We ran r2SCAN meta-GGA on ZrCuNS (space group R-3m, rhombohedral) (300 K) and found that its wavenumber below which vibrational modes carry 50% of the heat current is 81 cm⁻¹ and its wavenumber below which vibrational modes carry 90% of the heat current is 376 cm⁻¹.

When Ni2BiYO6 (space group R3, rhombohedral) is calculated with HSE06 hybrid DFT, the electronic part of the relative permittivity (εel) is 4.85, the n is 2.20, the refractive index anisotropy (Δn) is 0.081, the optical reflectivity at photon energies below Eg is 0.141 and the clamped-ion polarisability is 16.1 Å³ per formula unit.